Calculated properties

| crystal | space group | system | theory | remark | result |
|---|---|---|---|---|---|
| Ba2CoZnN | #123 | Ir atom occupying a Co lattice site, sublattice concentration 1/6 | DFT (LDA) | doubtful: it includes the strain energy of another functional's geometry | substitution energy E_sub -0.4 eV |
| Sr2CaPd4Sb3 | #21 | Au atom occupying a Pd lattice site (site 2 of 3), sublattice concentration 1/12 | DFT-PBEsol | - | electronic density of states near the Fermi level (within about 0.4 eV) 0.436 states/eV per atom |
| ZrIr2In | I4/mmm | (100) surface, 4.3 Å film | DFT (r2SCAN) | - | surface energy σ 1.9 J m⁻² |
| ordered NaGaS0.5Se1.5 | #5 | neutral Ga vacancy defect, 48 atoms per supercell, pure elements as reference | DFT-PBEsol | - | E_f 3.5 eV |
| Ta4ZnC2P | #187 | - | hybrid DFT (HSE06) | - | electronic density of states near the Fermi level (within about 0.4 eV) 0.245 states/eV per atom |
| Y6PdCu5 | #65 | - | DFT-PBEsol | - | bulk modulus B0 81 GPa |
| CaMnF6 | #225 | - | DFT (r2SCAN) | - | largest local magnetic moment (spin contribution) 2.755 μ_B |
| Cs2KMoBr4Cl2 | #139 | - | DFT (r2SCAN) | - | heat of formation -1.8 eV per atom |
| ordered Hf0.8Ti0.2S0.2Se1.8 | - | neutral Ti on the Hf site (site 2 of 4) in a sheet, 30-site supercell | HISS | - | electron affinity 5.0 eV |
| SrNiSi2 | R-3m | - | DFT-PBEsol | - | calculated VBM–CBM gap 0.0 eV |
| BaV2O6 | #21 | Ti atom occupying a vanadium lattice site (site 1 of 2), sublattice concentration 1/6 | TASK | - | net spin magnetisation per cell 1 μ_B; largest local magnetic moment (spin contribution) 0.488 μ_B |
| LaCuZnGa2 | #119 | neutral Cu vacancy defect, 25 atoms per supercell, pure elements as reference | BEEF-vdW | doubtful: it includes the strain energy of another functional's geometry | E_f 1.0 eV |